Computed values

| Crystal | Case | Functional | Remark | Result |
|---|---|---|---|---|
| β-Si₃N₄ (101̄0) slab, initially bare and then modified by exchanging 2 N for 3 O (6.0 per nm²) | recoil ejection of SiO from the surface, collective kick of the SiO unit (shared ligands in) along the surface normal, outward, 3 Si–O and 1 O–Si bonds to the surface, Si at −2.42 Å relative to the highest atom, 1.32 nm² cell, 0 K, one 29.02 eV trajectory | r2SCAN molecular dynamics | - | change in potential energy ΔU at t = 4.86 fs 3.20 eV; change in potential energy ΔU at t = 9.9 fs 6.40 eV; change in potential energy ΔU at t = 14.97 fs 9.26 eV; change in potential energy ΔU at t = 21.01 fs 11.31 eV; change in potential energy ΔU at t = 28.79 fs 14.46 eV; change in potential energy ΔU at t = 37.04 fs 16.60 eV |
| hydrogen-terminated silicon (111) surface (one H per topmost atom) after replacing 7.8 hydrogen atoms per square nanometer with iodine | recoil ejection of SiI from the surface, individual trajectory after a 29.07 eV surface-normal kick toward the vacuum on SiI as a whole, linked to the slab by 3 Si–Si bonds, its Si located 2.45 Å below the uppermost atom, 1.15 nm² cell at 0 K | r2SCAN molecular dynamics | - | change in potential energy ΔU at t = 64.35 fs 6.52 eV; change in potential energy ΔU at t = 74.16 fs 7.30 eV; change in potential energy ΔU at t = 121.66 fs 8.79 eV; change in potential energy ΔU at t = 137.27 fs 8.82 eV |
| HCl-dosed clean amorphous HfO₂, 7.5 HCl/nm² | recoil ejection of H2O from the surface, H₂O with no covalent bonds to the surface and its O 0.14 Å below the highest atom, kicked as a whole along the outward normal with 0.671 eV, 1.19 nm² cell, 0 K, single trajectory | r2SCAN molecular dynamics | may be off, as the trajectory didn't conserve energy well; a learned potential made the glass | change in potential energy ΔU at t = 20.8 fs 0.16 eV; change in potential energy ΔU at t = 43.3 fs 0.32 eV; change in potential energy ΔU at t = 71.8 fs 0.45 eV; change in potential energy ΔU at t = 104.8 fs 0.50 eV |